Simulation summary

formula  space group  theory  result
cubic K4Al3Si3O12Cl  P-43n, #218  r2SCAN meta-GGA  quadrupole coupling size (O) 4.12 MHz; highest NQR line (O) 1.23 MHz; field gradient Vzz (Cl) 0.00 ×10²¹ V/m²
hexagonal TiNiGa  P-62m, #189  r2SCAN meta-GGA  quadrupole coupling size (Ga) 19.1 MHz; highest NQR line (Ga) 9.62 MHz
rhombohedral Tl2NiMn2O6  R-3, #148  r2SCAN+U+rVV10  quadrupole coupling size (O) 2.85 MHz; highest NQR line (O) 0.856 MHz
rhombohedral SrScZn17  R3m, #160  r2SCAN meta-GGA  quadrupole coupling size (Sc) 2.21 MHz; highest NQR line (Sc) 0.473 MHz
Cs3SbO3  P213  r2SCAN+rVV10  quadrupole coupling size (O) 4.90 MHz; highest NQR line (O) 1.46 MHz
monoclinic Rb2CeI4Br2  C2/m, #12  r2SCAN+rVV10  quadrupole coupling size (Br) 52.9 MHz; highest NQR line (Br) 28.7 MHz
trigonal CsInVBr6  P312, #149  r2SCAN+U+rVV10  quadrupole coupling size (In) 8.88 MHz; highest NQR line (In) 1.48 MHz; field gradient Vzz (V) 0.191 ×10²¹ V/m²; field gradient's asymmetry (V) 0.10; quadrupole coupling size (V) 0.241 MHz; highest NQR line (V) 0.052 MHz
tetragonal LaY2AlO  P4/mmm, #123  r2SCAN meta-GGA  quadrupole coupling size (O) 0.960 MHz; highest NQR line (O) 0.288 MHz
tetragonal Mn2HfGe4O12  P4/nbm, #125  r2SCAN+U  quadrupole coupling size (Hf) 1308 MHz; highest NQR line (Hf) 280 MHz; field gradient Vzz (Ge) -7.91 ×10²¹ V/m²; field gradient's asymmetry (Ge) 0.53; quadrupole coupling size (Ge) 37.5 MHz; highest NQR line (Ge) 6.10 MHz
tetragonal Sr2Au7Ga  P-4m2, #115  r2SCAN meta-GGA  quadrupole coupling size (Ga) 13.7 MHz; highest NQR line (Ga) 6.87 MHz
tetragonal Ni4TiS4  I-42m, #121  r2SCAN meta-GGA  quadrupole coupling size (S) 6.72 MHz; highest NQR line (S) 3.36 MHz
monoclinic MnPd6Sb2  C2/m, #12  r2SCAN meta-GGA  quadrupole coupling size (Sb) 51.5 MHz; highest NQR line (Sb) 14.7 MHz